DFT results

Within RPBE, interstitial B at the coincidence interface of B20 CoSi(001) with N-terminated TiN(111) (one solute atom per 1.15 nm², matched at 6:15 surface cells, rotated by 0°, TiN strained by 1.5% and -2.4%) (remark: not checked against measurements; an idealized interface, with no sites tried inside the TiN; the host has moments that may be an artifact; the interface was relaxed in a higher electronic state) is found to have a ΔE_seg for the preferred segregation site, vs an interstitial site in bulk CoSi (<0 = bound) of -3.31 eV.